Calculated properties

According to HSE06 + spin-orbit coupling, 2H-tungsten diselenide in No. 194 has an undoped Seebeck coefficient at 900 K in the density-of-states scattering model of 175 μV/K.

At the r²SCAN level, Ag1 P1 S3 in No. 12 shows a wavenumber ν̃ of the most intense IR line of 484 cm-1, an IIR of the strongest band of 768 km/mol, a total infrared intensity of 1724 km/mol and a frequency of the highest polar LO mode of 636 cm-1.

At the r²SCAN+rVV10 level, the barium strontium sulfide BaSrS2 in No. 166 shows a calculated electronic band gap of 2.59 eV.

According to HSE06 + spin-orbit coupling, electron transport in TlVO2(SO4)·3H2O in No. 4 has a 600 K Seebeck coefficient when doped to 1e+18 carriers per cubic centimeter of -785 μV/K, a 600 K Seebeck coefficient when doped to 1e+19 carriers per cubic centimeter of -586 μV/K, a 600 K Seebeck coefficient when doped to 1e+20 carriers per cubic centimeter of -388 μV/K and a 600 K Seebeck coefficient when doped to 1e+21 carriers per cubic centimeter of -186 μV/K.